DFT results

the gas-phase dissociation WCl5(OH2) → WCl5 + H2O was studied in ωB97M-V//ωB97X-D3(BJ) (remark: not checked against measurements), where its BDE at 0 K equals 0.64 eV.

An O atom (bonded to 1 In and 2 Zn; 3.03 Å from the defect) at an O vacancy (charge +2; the missing O was bonded to 3 In and 1 Zn; nearest metals In at 2.4 Å, In at 2.5 Å, Zn at 2.7 Å, In at 2.9 Å and Zn at 3.1 Å) in amorphous indium gallium zinc oxide with an atomic ratio of In:Ga:Zn = 5:1:6 was studied in LAK on r2SCAN geometries (remark: such values missed their lab check; a learned potential made the glass; the sign means little, as η is near 1), where its ¹⁷O quadrupolar coupling constant C_Q equals -3.39 MHz.

An oxygen–tin divacancy in tetragonal rutile SnO$_2$ (in its lowest form at each charge) was studied in HSE (remark: not checked against measurements), where its relaxation volume in charge state -2 with the Fermi level at the valence band maximum equals 7.4 Å³, its ΔV$_{rel}$ (q = -2, E$_F$ = E$_C$) equals -10.2 Å³, its strain derivative of the defect formation energy, dE_f/dε, for biaxial tension in the (001) plane, q = -2, E$_F$ at the VBM equals -174 meV/% and its strain derivative of the defect formation energy under uniaxial tension along [100], charge state -2, Fermi level at the VBM equals -36 meV/%.

Within LAK on r2SCAN geometries, the P-4m2 phase of Si$_3$Ge with indium substituted for 6.25% of its germanium atoms (7.5×10²⁰ dopants per cm³) (ordered alloy, periodic array of neutral dopants, at the undoped r2SCAN lattice, no spin-orbit coupling) (remark: not checked against measurements) is found to have a doping-induced shift of the lowest sublevel of the split valence band edge of -0.804 eV, a spectral weight of the lowest VBM-derived level of 9 %, a doping-induced shift of the second-lowest sublevel of the split valence band edge of 0.172 eV and a Bloch spectral weight of the second level of the split VBM in order of increasing energy of 89 %.

Within HISS + transition-state theory with r2SCAN prefactors, H at an interstitial site in amorphous Ga-Zn oxide (Ga:Zn = 1:5 at. ratio) (150-atom sample no. 6) (remark: a learned potential made the glass; the activation energy is too high, to judge by measurements) is found to have a log10 D (cm²/s) at 100 °C, q = +1 of -21.9, a log10 D (cm²/s) at 200 °C, q = +1 of -17.6, a log10 D (cm²/s) at 300 °C, q = +1 of -14.8 and a log10 D (cm²/s) at 400 °C, q = +1 of -12.8.

gaseous [AgI]2 was studied in PBE0-D3(BJ), where its r$_{min}$(Ag–I), centre to ligand equals 2.737 Å, its longest Ag–I distance from central atom to ligand equals 2.741 Å, its IAO net atomic charge on the central silver atom equals 0.51 e, its Bader charge of the central Ag atom equals 0.38 e and its interatomic distance between the two central atoms equals 2.777 Å.

Within harmonic transition-state theory on RPBE//rev-vdW-DF2, the reaction CH3CHCH2* → CH2CHCH2* + H* on Al/Rh-terminated RhAl(110) is found to have a 200 °C forward rate constant, log10(k/s⁻¹) of 5.2, a 300 °C forward rate constant, log10(k/s⁻¹) of 6.5, a 400 °C forward rate constant, log10(k/s⁻¹) of 7.4, a log10 of the reverse reaction rate per site in s⁻¹ at unit coverages and 300 °C of 6.3 and a log10 of the reaction probability per gas-surface collision at 300 °C of -9.4.

the reaction AlH(acac)* → Al(acac)* + H* on Cu(111) (acac: acetylacetonate) was studied in rev-vdW-DF2 (remark: this method puts whole depositions too far uphill), where its reaction energy E$_{rxn}$, non-interacting separate adsorbates equals -0.03 eV.

nitrogen incorporated in place of oxygen in an amorphous In-Ga-O network (In-to-Ga ratio of 1 to 2) (at an O site originally bonded to Ga at 1.78 Å, In at 2.05 Å, In at 2.12 Å, Fermi level at the conduction band minimum, against ½N2 and ½O2) was studied in DD-PBE0 (remark: a learned potential made the glass; not checked against measurements, and a related check on crystals missed; one site in one model; includes a lasting rearrangement of the glass), where its charged-state formation energy (q = +1) equals 7.28 eV.

the gas-phase reaction InMe2(NHiPr) → InHMe2 + HN=CMe2 was studied in CCSD(T)//PBE0-D3(BJ) (remark: not checked against measurements), where its single-step enthalpy barrier at 298 K equals 121.0 kJ/mol.

a neutral S atom interacting with a neutral I atom in vacuum (lowest electronic state found, relative to the separate atoms) was studied in scalar-relativistic LDA (remark: not checked against measurements), where its two-body interaction energy at 0.25 Å separation equals 8847.6 eV, its two-body interaction energy at 0.3 Å separation equals 5900.8 eV, its two-body interaction energy at 0.35 Å separation equals 4010.6 eV, its two-body interaction energy at 0.4 Å separation equals 2811.6 eV, its two-body interaction energy at 0.45 Å separation equals 2041.1 eV and its two-body interaction energy at 0.5 Å separation equals 1528.9 eV.

CH$_2$CO(ads) → CH$_2$(ads) + CO(ads) on Co(0001) was studied in r2SCAN+rVV10//rev-vdW-DF2 (remark: the same calculation in rev-vdW-DF2 missed its lab check; the top lies below the separated reactants or products), where its E$_a$ from the adsorbed reactant equals -0.05 eV and its apparent activation barrier, referenced to the gas-phase reactant equals -1.51 eV.

an adlayer of cod on Ru(0001) (1.59 nm² cell, cod: 1,5-cyclooctadiene) was studied in optB88-vdW//rev-vdW-DF2 (remark: not checked against measurements; lies above a mixture of thinner and denser layers in rev-vdW-DF2), where its mean adsorption energy per adsorbate at 2.5 per nm² (negative values mean binding) equals -1.69 eV.

a neutral Zn atom interacting with a neutral Ir atom in vacuum (lowest electronic state found, head-on collision, by centre-of-mass energy) was studied in scalar-relativistic ωB97M-V (remark: not checked against measurements; lacks spin-orbit coupling, which matters here), where its turning-point distance for a collision energy of 1 eV equals 1.929 Å, its turning-point distance for a collision energy of 3 eV equals 1.808 Å, its turning-point distance for a collision energy of 10 eV equals 1.609 Å, its turning-point distance for a collision energy of 30 eV equals 1.377 Å and its turning-point distance for a collision energy of 100 eV equals 1.111 Å.

Within r²SCAN, N on O's site in amorphous InGaZnO4 (cooled at 270 K/ps) (at an O site originally bonded to Ga at 1.83 Å, Ga at 1.99 Å, In at 2.21 Å, In at 2.45 Å) (remark: a learned potential made the glass; not checked against measurements, and a related check on crystals missed; one site in one model; may include the glass's own relaxation) is found to have a (+/-) CTL above the VBM of 0.28 eV.

Within GGA-PBEsol, the amorphous phase of Al$_3$Ta (melt-quenched) (remark: a learned potential made the glass) is found to have a density of states at the Fermi level of 0.45 states/(eV atom) and an energy above the I4/mmm crystal of 0.277 eV/atom.